Calculated properties

formula & symmetry & theory & result \\
\hline
monoclinic CaMnGe$_{2}$ & P2$_{1}$/m & DFT (r2SCAN) & magnitude of the Mn quadrupole coupling constant 32.0 MHz; frequency of the uppermost Mn NQR line 8.79 MHz \\
C14H10FN3O & P-1 & r²SCAN+rVV10 & energy spacing of the two uppermost valence bands 0.00 eV \\
tetragonal Sc$_{2}$HfIr$_{3}$ & P4/mmm & DFT (r2SCAN) & bare plasma frequency ω$_{pl}$ 5.11 eV; rms electron group velocity at E$_{F}$ 7.29 ×10⁵ m/s; ρ·λ 14.6 ×10⁻¹⁶ Ω m²; min. plasma freq. 3.08 eV; maximum Drude plasma frequency 7.69 eV; product of bulk resistivity and mean free path (ρ$_{0λ}$) along the optimal axis 6.86 ×10⁻¹⁶ Ω m² \\
monoclinic Mg$_{3}$IrIn & P2$_{1}$/m & DFT (r2SCAN) & optical reflectivity R at 450 nm 56 %; optical reflectivity R at 550 nm 55 %; optical reflectivity R at 633 nm 55 %; optical reflectivity R at 650 nm 55 % \\